Computed values

[r2SCAN+rVV10] ferroelectric Pca2_1 Hf₀.₅Zr₀.₅O₂(111) film sandwiched between Ru(0001) electrodes under short-circuit conditions, 6 cation planes thick, ordered alloy, hcp Ru strained to fit the film, abrupt single-domain model, polarization counted from cubic fluorite, with Al in place of all the outermost cations and 1/2 O removed for each outermost cation at its top interface, polarized toward the top interface, at the interface that the polarization points toward (remark: not checked against measurements): N_contacts/A for O(film)–Ru(electrode) = 8.8 per nm², shortest O(film)–Ru(electrode) distance = 2.03 Å, average O(film)–Ru(electrode) contact distance = 2.15 Å, N_contacts/A for Al(film)–Ru(electrode) = 24.3 per nm², shortest Al(film)–Ru(electrode) distance = 2.58 Å, average Al(film)–Ru(electrode) contact distance = 2.88 Å
[r2SCAN+rVV10] shorted metal-ferroelectric-metal structure of Pca2_1 Hf₀.₅Zr₀.₅O₂(001) with O-terminated RuO₂(100) as top and bottom electrodes, 4 cation planes thick, ordered alloy, rutile RuO2 strained to fit the film, abrupt single-domain model, polarization counted from cubic fluorite, polarity named as it started, at the interface that the polarization points toward (remark: not checked against measurements; the film distorted out of its phase; the film reconstructed here): N_contacts/A for O(film)–Ru(electrode) = 7.6 per nm², shortest O(film)–Ru(electrode) distance = 1.83 Å, average O(film)–Ru(electrode) contact distance = 1.98 Å, N_contacts/A for Hf(film)–O(electrode) = 5.0 per nm², shortest Hf(film)–O(electrode) distance = 2.06 Å, average Hf(film)–O(electrode) contact distance = 2.14 Å
[r2SCAN+rVV10] short-circuited metal-ferroelectric-metal capacitor of P4mm BaTiO₃(001) with RuO₂-terminated SrRuO₃(001) as the metal, 17 cation planes thick, ending in BaO, cubic perovskite SrRuO3 strained to fit the film, abrupt single-domain model, with Pb in place of all the outermost cations at its top interface, polarized toward the top interface, at the interface that the polarization points away from (remark: not checked against measurements): N_contacts/A for O(film)–Ru(electrode) = 6.4 per nm², shortest O(film)–Ru(electrode) distance = 1.97 Å, average O(film)–Ru(electrode) contact distance = 1.97 Å, N_contacts/A for Ba(film)–O(electrode) = 25.4 per nm², shortest Ba(film)–O(electrode) distance = 2.89 Å, average Ba(film)–O(electrode) contact distance = 2.89 Å
[r2SCAN+rVV10] short-circuited metal-ferroelectric-metal capacitor of P4mm PbZr₀.₅Ti₀.₅O₃(001) with RuO₂-terminated SrRuO₃(001) as the metal, 17 cation planes thick, ending in PbO, ordered alloy, cubic perovskite SrRuO3 strained to fit the film, abrupt single-domain model, at the interface that the polarization points toward (remark: not checked against measurements): N_contacts/A for O(film)–Ru(electrode) = 6.3 per nm², shortest O(film)–Ru(electrode) distance = 2.03 Å, average O(film)–Ru(electrode) contact distance = 2.08 Å, N_contacts/A for Pb(film)–O(electrode) = 25.2 per nm², shortest Pb(film)–O(electrode) distance = 2.52 Å, average Pb(film)–O(electrode) contact distance = 2.52 Å
[r2SCAN+rVV10] shorted metal-ferroelectric-metal structure of Pca2_1 ZrO₂(001) with O-terminated RuO₂(100) as top and bottom electrodes, 8 cation planes thick, rutile RuO2 strained to fit the film, abrupt single-domain model, polarization counted from cubic fluorite, polarity named as it started, at the interface that the polarization points away from (remark: not checked against measurements; the film's middle turned into the tetragonal phase; an electrode reconstructed; the film reconstructed here): N_contacts/A for O(film)–Ru(electrode) = 7.5 per nm², shortest O(film)–Ru(electrode) distance = 1.93 Å, average O(film)–Ru(electrode) contact distance = 1.98 Å, N_contacts/A for Zr(film)–O(electrode) = 8.8 per nm², shortest Zr(film)–O(electrode) distance = 2.08 Å, average Zr(film)–O(electrode) contact distance = 2.19 Å
[r2SCAN+rVV10] short-circuited metal-ferroelectric-metal capacitor of P4mm PbTiO₃(001) with RuO₂-terminated SrRuO₃(001) as the metal, 13 cation planes thick, ending in PbO, cubic perovskite SrRuO3 strained to fit the film, abrupt single-domain model, at the interface that the polarization points away from (remark: not checked against measurements): N_contacts/A for O(film)–Ru(electrode) = 6.6 per nm², shortest O(film)–Ru(electrode) distance = 1.95 Å, average O(film)–Ru(electrode) contact distance = 1.95 Å
[r2SCAN+rVV10] short-circuited Ru(0001)/wurtzite ZnO(0001)/Ru(0001) capacitor, 8 cation planes thick, hcp Ru strained to fit the film, abrupt single-domain model, at the interface that the polarization points away from (remark: not checked against measurements): N_contacts/A for O(film)–Ru(electrode) = 11.1 per nm², shortest O(film)–Ru(electrode) distance = 2.17 Å, average O(film)–Ru(electrode) contact distance = 2.18 Å, N_contacts/A for Zn(film)–Ru(electrode) = 22.2 per nm², shortest Zn(film)–Ru(electrode) distance = 2.73 Å, average Zn(film)–Ru(electrode) contact distance = 3.10 Å